Simulation summary

With r2SCAN meta-GGA, we obtain for Sr2LaRuO6 (space group P21) a net magnetic moment of 0.00 μB/atom.
With DFT (PBE), we obtain for OsPrSi3 (space group I4mm) a bulk modulus of 122 GPa.